Computed values

- CuAu-ordered copper indium disulfide (P-4m2), copper vacancy hopping, ion charge: 1, path: the easiest that leads in all three directions: r2SCAN on a learned potential's paths migration energy for three-dimensional diffusion 1.39 eV
- Mn<sub>5</sub>Ga<sub>3</sub> (Cmmm), manganese vacancy hopping, path: the easiest that leads in all three directions: r2SCAN on a learned potential's paths migration energy for three-dimensional diffusion 1.23 eV
- Zn<sub>2</sub>(TeO<sub>3</sub>)Br<sub>2</sub> (Pccn), zinc vacancy hopping, ion charge: 2, path: the easiest that leads in all three directions: r2SCAN+rVV10 on a learned potential's paths migration energy for three-dimensional diffusion 2.12 eV
- wolframite-type gallium orthotantalate, oxygen vacancy hopping, ion charge: -2, path: the easiest that leads in all three directions: r2SCAN on a learned potential's paths migration energy for three-dimensional diffusion 1.83 eV
- C40 tantalum disilicide (P6<sub>4</sub>22), silicon vacancy hopping, path: the easiest that leads in all three directions: r2SCAN on a learned potential's paths migration energy for three-dimensional diffusion 0.95 eV
- Tl<sub>2</sub>Cr<sub>2</sub>O<sub>7</sub> (thallous dichromate) (P-1), thallium vacancy hopping, ion charge: 1, path: the easiest that leads in all three directions: r2SCAN on a learned potential's paths migration energy for three-dimensional diffusion 0.82 eV
- Ba4Mn3O10 (Cmce), Ba migration by the vacancy mechanism, charge: 2, path: the easiest that leads in all three directions: r2SCAN+U on a learned potential's paths migration energy for three-dimensional diffusion 2.53 eV
- TiNiSi-type MnCoSi, cobalt interstitial migration, path: the easiest that leads in all three directions: r2SCAN on a learned potential's paths migration energy for three-dimensional diffusion 0.99 eV
- Ta7Ru6B8 (P6/m), B migration by the interstitial mechanism, path: the easiest that leads in all three directions: r2SCAN on a learned potential's paths migration energy for three-dimensional diffusion 2.10 eV
- LaGe (Pnma), Ge migration by the vacancy mechanism, path: the easiest that leads in all three directions: r2SCAN on a learned potential's paths migration energy for three-dimensional diffusion 2.68 eV
- D022 TiAl3 (I4/mmm), Al migration by the vacancy mechanism, path: the easiest that leads in all three directions: r2SCAN on a learned potential's paths migration energy for three-dimensional diffusion 1.35 eV
- Cd<sub>2</sub>OS (I-42d), oxygen interstitial migration, path: the easiest that leads in all three directions: r2SCAN on a learned potential's paths migration energy for three-dimensional diffusion 1.79 eV
- Ca<sub>3</sub>Al<sub>2</sub>P<sub>4</sub> (C2/c), calcium vacancy hopping, ion charge: 2, path: the easiest that leads in all three directions: r2SCAN on a learned potential's paths migration energy for three-dimensional diffusion 1.77 eV
- Ba<sub>5</sub>SrO<sub>6</sub> (C2/m), oxygen vacancy hopping, ion charge: -2, path: the easiest that leads in all three directions: r2SCAN on a learned potential's paths migration energy for three-dimensional diffusion 0.99 eV
- MgCdTe2 (R3m), Mg migration by the interstitial mechanism, charge: 2, path: the easiest that leads in all three directions: r2SCAN+rVV10 on a learned potential's paths migration energy for three-dimensional diffusion 0.86 eV
- Ti<sub>4</sub>GeSi<sub>7</sub> (I2<sub>1</sub>2<sub>1</sub>2<sub>1</sub>), silicon interstitial migration, path: the easiest that leads in all three directions: r2SCAN on a learned potential's paths migration energy for three-dimensional diffusion 0.52 eV
- Y<sub>7</sub>ScO<sub>12</sub> (C2/c), oxygen vacancy hopping, ion charge: -2, path: the easiest that leads in all three directions: r2SCAN on a learned potential's paths migration energy for three-dimensional diffusion 1.10 eV
- CaZrGeO<sub>5</sub> (P-1), calcium vacancy hopping, ion charge: 2, path: the easiest that leads in all three directions: r2SCAN on a learned potential's paths migration energy for three-dimensional diffusion 2.94 eV
- BiAuO<sub>3</sub> (Pbcm), bismuth vacancy hopping, ion charge: 3, path: the easiest that leads in all three directions: r2SCAN on a learned potential's paths migration energy for three-dimensional diffusion 3.78 eV
- YNiGe<sub>3</sub> (Cmmm), germanium interstitial migration, path: the easiest that leads in all three directions: r2SCAN on a learned potential's paths migration energy for three-dimensional diffusion 1.98 eV
- ZnRuO<sub>4</sub> (P2/c), zinc vacancy hopping, ion charge: 2, path: the easiest that leads in all three directions: r2SCAN on a learned potential's paths migration energy for three-dimensional diffusion 1.99 eV
- In<sub>3</sub>GaO<sub>6</sub> (R-3), oxygen vacancy hopping, ion charge: -2, path: the easiest that leads in all three directions: r2SCAN on a learned potential's paths (remark: The barrier in all three directions came out 0.08 eV below that of the easiest path, which can't be so. The two calculations differ in their size corrections or in the hops that they took to DFT, and both are that unsure) migration energy for three-dimensional diffusion 0.81 eV
- RbThSe<sub>2</sub>F (P2<sub>1</sub>/m), rubidium vacancy hopping, ion charge: 1, path: the easiest that leads in all three directions: r2SCAN+rVV10 on a learned potential's paths migration energy for three-dimensional diffusion 1.41 eV
- Cs<sub>2</sub>Ru(NO)Cl<sub>5</sub>·2H<sub>2</sub>O (P2<sub>1</sub>/c), chlorine vacancy hopping, ion charge: -1, path: the easiest that leads in all three directions: r2SCAN on a learned potential's paths migration energy for three-dimensional diffusion 2.39 eV